Calculated properties

According to HSE06+D3, hexagonal CHF3 [#173] (at a pressure of 3 GPa) has an electron effective mass of 3.65 m₀. According to r²SCAN+D3(BJ), orthorhombic CaMgTi4O10 [#38] (under uniaxial strain of +0.5% in the [001] direction) (remark: doubtful) has an electron effective mass of 1.34 m₀. According to HSE06 hybrid DFT, MgZnHg2Te4 [I-42m] has an electron effective mass of 0.08 m₀. According to DFT (PBEsol), orthorhombic Bi2TeO6 [#41] ((001) in-plane biaxial strain of +1.5%, no out-of-plane cell relaxation) has an electron effective mass of 0.46 m₀. According to mBEEF, K2InBiI6 [R3] has an electron effective mass of 0.28 m₀. At the r²SCAN+D3(BJ) level, fcc Ar (at a pressure of 1.5 GPa) shows an electron effective mass of 0.51 m₀. Measurements on Ar (solid, Fm-3m) at ambient pressure find an electron mass of 0.5 m_e (from Wannier series of Xe impurity, impurity exciton spectra). At the TASK level, rhombohedral Ga3Al2P4Sb [#160] (remark: doubtful) shows an electron effective mass of 0.22 m₀. At the DFT-LDA level, orthorhombic CH3Br [#36] shows an electron effective mass of 0.76 m₀. According to r²SCAN+rVV10, C2H3As [Cmc21] (remark: doubtful) has an electron effective mass of 1.29 m₀. According to vdW-DF3-opt2, hexagonal perovskite BaNiO3 has an electron effective mass of 1.34 m₀. According to TASK, tetragonal Pb2TiSiO6 [#123] (remark: doubtful) has an electron effective mass of 0.69 m₀. At the DFT (PBEsol) level, tetragonal Cs5AuO2Te [#123] (under uniaxial strain of -1.5% in the [001] direction) (remark: doubtful) shows an electron effective mass of 0.56 m₀.